Calculated properties

Within r²SCANh, LaBiTc2O10 [P1] is found to have a net spin moment of 0.00 μB/atom.
monoclinic Lu6Hf2V5Re3B32 [Pm, monoclinic] was studied in HSE06 hybrid DFT (remark: the magnetic order is undecided), where its net spin moment equals 0.00 μB/atom.
Within r²SCAN+rVV10, RbAg2 [P6/mmm] is found to have a net spin moment of 0.00 μB/atom.
orthorhombic LaGaN2 [Pmmn, orthorhombic] was studied in r2SCAN meta-GGA, where its net spin moment equals 0.00 μB/atom.
Within GGA-PBEsol, tetragonal Nb2VGe2 [P4/mbm, tetragonal] is found to have a net spin moment of 0.00 μB/atom.
Within r2SCAN meta-GGA, TaRu7 [P-6m2] is found to have a net spin moment of 0.00 μB/atom.
orthorhombic ZnSiAs2 (zinc silicon diarsenide) [Pmc2_1, orthorhombic] was studied in r²SCAN+rVV10, where its net spin moment equals 0.00 μB/atom.
triclinic Ni4Ge5Te3 [P-1, triclinic] was studied in r2SCAN meta-GGA, where its net spin moment equals 0.00 μB/atom.
tetragonal CsKNaAlH2F4 [I-4m2, tetragonal] was studied in r²SCAN+rVV10, where its net spin moment equals 0.00 μB/atom.
Within r2SCAN meta-GGA, cubic AlTa7N8 [Fm-3m, cubic] is found to have a net spin moment of 0.00 μB/atom.
orthorhombic Hf3Ni3AlGeAs [C222_1, orthorhombic] was studied in r2SCAN meta-GGA, where its net spin moment equals 0.00 μB/atom.
Within r²SCAN+rVV10, orthorhombic K2Li2Ba4Ag4Po3Te9 [Imm2, orthorhombic] is found to have a net spin moment of 0.00 μB/atom.
orthorhombic Cs2MnO3 [Cmcm, orthorhombic] was studied in r²SCAN+U (remark: the magnetic order is undecided), where its net spin moment equals 0.50 μB/atom.
rhombohedral Y3Zn2Al2Si4As [R3m, rhombohedral] was studied in r2SCAN meta-GGA, where its net spin moment equals 0.00 μB/atom.
RbAg3Sc2Te5 [Cmcm] was studied in r2SCAN meta-GGA, where its net spin moment equals 0.00 μB/atom.
Within r2SCAN meta-GGA, Cs5KTi2O7 [Pc] is found to have a net spin moment of 0.00 μB/atom.
TbDyTe2 [R-3m] was studied in r2SCAN meta-GGA (remark: 4f moments left out), where its net spin moment equals 0.00 μB/atom.
orthorhombic CrO2 (chromium(IV) oxide) [Cmcm, orthorhombic] was studied in r²SCAN+U, where its net spin moment equals 0.00 μB/atom. In experiments on CrO2 (rutile, P42/mnm), the saturation moment per atom is 0.667 μB.
LuAu3Ga2O6 [P63/mcm] was studied in r2SCAN meta-GGA, where its net spin moment equals 0.00 μB/atom.
Within r²SCAN+U, Mn2PtO6 [P42/mnm] is found to have a net spin moment of 0.00 μB/atom.
rhombohedral Li2Pd [R-3m, rhombohedral] was studied in rev-vdW-DF2, where its net spin moment equals 0.00 μB/atom.
monoclinic K2CuHgSiAs3 [Pm, monoclinic] was studied in r²SCAN+rVV10, where its net spin moment equals 0.00 μB/atom.
Within r2SCAN meta-GGA, trigonal LaSiI [P-3m1, trigonal] is found to have a net spin moment of 0.00 μB/atom.
Within r²SCAN+rVV10, tetragonal Tl2CdZrSe4 [I-42m, tetragonal] is found to have a net spin moment of 0.00 μB/atom.